DFT results

formula & space group & case & theory & remark & result \\
\hline
wurtzite GaN with 33.3% Gd on the cation sublattice & - & (0001) film at 0% biaxial strain, one quasi-random Ga32Gd16N48 cell & r2SCAN+rVV10 & - & average Born dynamical charge of Ga transverse to the c axis 2.73 e; mean Z*$_{33}$ of Ga (3 ∥ c) 2.80 e; average Born dynamical charge of Gd transverse to the c axis 3.21 e; mean Z*$_{33}$ of Gd (3 ∥ c) 3.46 e; average Born dynamical charge of N transverse to the c axis -2.89 e; mean Z*$_{33}$ of N (3 ∥ c) -3.02 e \\
reaction SiH2Cl2* → SiHCl2* + H* on Ni/Si-terminated NiSi(111) precovered with 1.9 acac per nm² & - & 1.54 nm² cell, acac: acetylacetonate & harmonic transition-state theory on rev-vdW-DF2 & this method missed its lab check on clean surfaces' barriers & log₁₀ of the forward rate constant k$_{f}$ (s⁻¹) at 200 °C 13.0; log₁₀ of the forward rate constant k$_{f}$ (s⁻¹) at 300 °C 13.0; log₁₀ of the forward rate constant k$_{f}$ (s⁻¹) at 400 °C 13.0; log₁₀(k_−1/s⁻¹), reverse step, per site with θ = 1 for each reacting adsorbate, T = 300 °C 4.5; base-10 logarithm of the reaction probability per incident gas molecule at 300 °C, if not blocked by the layer -0.1 \\
amorphous SiO$_{2}$ surface with an OH density of 4.1 nm⁻² & - & H2O adsorbed on a full inhibitor layer of acetic acid (bound by AcOH + OH* → C2H3O2* + H2O; 3.4 per nm²), 1.45 nm² cell & optB88-vdW//r2SCAN+rVV10 & r2SCAN+rVV10 missed its lab check on layers' densities and losses; one patch of a glass that a learned potential made; the slab has a lower form & energy of molecular adsorption, with negative values meaning bound -0.61 eV \\
RhSi & P213 & free-standing 0.54 nm thick (111) film, 8 atomic layers, unlike faces with the top one Rh-terminated and cut 0.81 Å above the next Si layer, 300 K, current along [10-1], by projection on atomic spheres & DFT-r2SCAN & - & proportion of the total ballistic conductance G$_{bal}$ in atomic plane 7 from the top (a plane of rhodium) 32.7 %; proportion of the total ballistic conductance G$_{bal}$ in atomic plane 8 from the top (a plane of silicon) 2.7 % \\
wurtzite ZnO with 16.7% Be on the cation sublattice & - & stress-free, one quasi-random Zn40Be8O48 cell & DFT-HSE06 & the same calculation in r2SCAN+rVV10 missed its lab check & in-plane optical dielectric constant (perpendicular to c) 3.60; electronic contribution-only relative permittivity ε$_{∞}$,33, 3 ∥ c 3.67 \\
the gas-phase dissociation SiCl(OMe)3 → Si(OMe)3 + Cl & - & - & ωB97M-V//ωB97X-D3(BJ) & not checked against measurements & bond cleavage energy at 0 K 5.26 eV \\
the gas-phase reaction Al(C2H5)2(CH3) → AlH(C2H5)(CH3) + C2H4 & - & - & r2SCAN+rVV10//PBE0-D3(BJ) & the same calculation in ωB97M-V missed its lab check on main-group barriers; the saddle lies below the separated products & ΔH‡(298 K), single step 107.7 kJ/mol \\
reaction Al(dmap)* → Al* + dmap* on Cu(111) & - & dmap: 1-dimethylamino-2-propoxide & rev-vdW-DF2 & the saddle has no imaginary mode on a rigid slab; DFT didn't follow the whole path & Al-O bond length in the transition state (breaking bond) 2.83 Å; net atomic Bader charges summed over the adsorbate in the transition state 0.15 e; E$_{ZPE}$(TS) − E$_{ZPE}$(IS) -0.06 eV \\